zinc-blende GeC in F-43m was studied in LDA+SOC, where its calculated band gap Eg equals 1.6 eV.
Within r2SCAN, the Hf-Ta-Cu compound Hf₂TaCu in P4/mmm, #123 is found to have an E_form of 0.0 eV/atom.
rubidium barium mercury antimonide (RbBaHgSb) in F4̄3m, #216 was studied in PBEsol, where its bulk modulus B0 equals 25 GPa.
Within r2SCAN, LuIr3B2 in P6/mmm is found to have an average volume per atom of 13 Å3/atom.